DFT results

r2SCAN predicts that a neutral Ga-site vacancy (V_Ga) (site 3 of 5) in tetragonal Ga12 Ti1 Y3 [P4/mmm, tetragonal] (pure-element reservoirs, 32-atom supercell) has a defect formation energy of 0.61 eV. HSE06 gives a neutral O interstitial in Pt5Ag3 [Cm] (32-atom cell, Pt-rich) (remark: doubtful: it includes the strain energy of another functional's geometry) a defect formation energy of 1.43 eV. r2SCAN gives a neutral interstitial B atom (B_i) in monoclinic Cu9 In2 Mg1 [C2/m, monoclinic] (pure-element reservoirs, 36-atom supercell) a defect formation energy of 1.43 eV. r2SCAN gives a neutral Si vacancy in MgZnSiO4 [C2/m] (28-atom cell, from the pure elements) a defect formation energy of 13.56 eV.